Computed values

When the (010) surface of GaAlN2 in Cm (4.8 Å film) is calculated with PET-OMAD-S (machine-learned potential), the surface energy is 2.15 J/m². We ran PBE on the (001) face of rock-salt lutetium monobismuthide in Fm-3m, #225 (thickness t = 6.2 Å) and found that its surface energy is 0.44 J/m². When the (0001) face of tellurium-I (thickness t = 9.9 Å) is calculated with r²SCAN, the surface energy is 0.38 J/m². We ran PET-OMat-S (machine-learned potential) on the (100) face of HfSSi in P4/nmm, #129 (thickness t = 3.5 Å) and found that its surface energy is 0.99 J/m². When the (311) face of Rh (elemental rhodium) in Fm-3m, #225 (thickness t = 6.8 Å) is calculated with MEAM (force field), the surface energy is 2.95 J/m². When the (11-20) face of potassium mercury antimonide KHgSb in P6_3/mmc, #194 (thickness t = 7.2 Å) is calculated with PBE, the surface energy is 0.27 J/m². We ran PBEsol on the (11-20) surface of Ag2ClBr in R-3m (5.9 Å film) and found that its surface energy is 0.40 J/m². We ran PBE on the (010) face of ordered Hf0.5Ti0.5S2 in Pc, #7 (thickness t = 17.9 Å) and found that its surface energy is 0.35 J/m². We ran PBEsol on the (010) face of ordered Ta0.5Nb0.5WO4 in Cmm2, #35 (thickness t = 3.5 Å) and found that its surface energy is 1.28 J/m². We ran r²SCAN on the (001) surface of η-AuSn4 in Ccce (6.5 Å film) and found that its surface energy is 0.43 J/m². We ran r²SCAN on the (010) face of TiSi (titanium monosilicide) in Cmmm, #65 (thickness t = 12.6 Å) and found that its surface energy is 1.20 J/m². When the (100) face of cesium palladium iodide Cs2PdI6 in I4/mmm, #139 (thickness t = 8.9 Å) is calculated with PBEsol, the surface energy is 0.12 J/m². When the (11-20) face of C2HfSi in P3m1, #156 (thickness t = 8.4 Å) is calculated with PW91 (remark: doubtful: it includes the strain energy of another functional's geometry), the surface energy is 1.33 J/m². When the (001) face of ordered Ge0.5Si0.5O2 in P2_1/c, #14 (thickness t = 9.4 Å) is calculated with SevenNet-0+D3(BJ) (machine-learned potential), the surface energy is 1.86 J/m². We ran r²SCAN on the (010) face of Pb4S3SnTe2 in I4mm, #107 (thickness t = 6.2 Å) and found that its surface energy is 0.09 J/m². When the (001) surface of LaMnSi2 in Cmcm (10.0 Å film) is calculated with r2SCAN+rVV10 (remark: doubtful: it includes the strain energy of another functional's geometry), the surface energy is 1.50 J/m².